Computed values

Compound; Symmetry; Method; Remark; ΔHf [eV atom⁻¹]
Ta2V3Ni; R-3m; HSE; doubtful: it includes the strain energy of another functional's geometry; -0.14
TiRh2Al; P4/mmm; HSE; -; -1.16
Ta₄CSb₂P; P3̄m1, trigonal; HSE; -; -0.36
Rb₂KTlBr₄; P2/m, monoclinic; HSE; -; -1.69
Hf₃RuN₄; Cmmm, orthorhombic; DFT-LDA; doubtful: it relaxed to a cell whose proportions differ from the given one's by over 8%; -1.56
CaPbTi₂O₆; Pmm2, orthorhombic; r²SCAN; -; -2.98
B₄AlPSb₄; R3m, rhombohedral; BLYP; doubtful: it includes the strain energy of another functional's geometry; 0.35
CdP₂; Pna2₁, orthorhombic; MS-PBEl; -; -0.12
TaAgPd; Ama2; HSE; -; -0.07
ordered Hf₀.₅Zr₀.₅Sb₀.₅P₀.₅; R3m, rhombohedral; PBEsol+SOC; doubtful: it includes the strain energy of another functional's geometry; -1.10
CdZnTe2; P3m1; optPBE-vdW; -; -0.43
Na₂NiO₂; R3̄m, rhombohedral; r²SCAN; -; -1.12